compound & symmetry & case & functional & remark & result & experiment \\
\hline
SrRu2GaAs & I4mm & - & vdW-DF-cx & - & volume 19 Å³/atom & - \\
Ta4N3 & I4/mmm & +2.4% uniaxial strain along [001] & hybrid DFT (HSE06) & without LO-TO splitting & highest zone-center phonon frequency 572 cm-1 & - \\
GaAl2P2As & Imm2 & - & DFT (r2SCAN) & - & lattice constant a 3.917 Å; lattice constant b 3.917 Å; lattice constant c 16.57 Å; density 3.402 g/cm³; mean distance to the nearest neighbour 2.387 Å & - \\
Hg7STe6 & #166 & - & SevenNet-0 (machine-learned potential) & without LO-TO splitting & highest zone-center phonon frequency 117 cm-1 & - \\
Rh3Ni3Sc2B4 & #65 & - & DFT (r2SCAN) & - & mean distance from Ni to its 4 nearest neighbours 2.127 Å & - \\
PdSrH4 & #71 & +4.5% shear, axes [001] and [100] & HSEsol & - & calculated band gap 2.1 eV & - \\
indium(III) oxide & #194 & - & hybrid DFT (HSE06) & - & lattice constant a 3.506 Å; lattice constant c 12.54 Å; density 6.907 g/cm³; mean distance to the nearest neighbour 2.123 Å; shortest distance from In to its first shell of neighbours 2.024 Å; longest distance from In to its first shell of neighbours 2.247 Å & In2O3 (bixbyite, Ia-3): density 7.12 g/cm³ (theoretical density from X-ray cell) \\
Rh9Ta2Zr & #164 & - & hybrid DFT (HSE06) & - & calculated band gap 0.0 eV & - \\